Formula	System	Functional	Remark	Reverse activation barrier Ea(rev) [eV]
otherwise H-covered Si(110)	reaction GeH3C4H9(g) → GeH2C4H9* + H* (dissociative adsorption) at two bonded surface atoms (bare Si and bare Si), 1.25 nm² cell	RPBE//r2SCAN+rVV10	r2SCAN+rVV10 missed its lab check on barriers; other bonds change too; the product isn't quite the equation's	0.96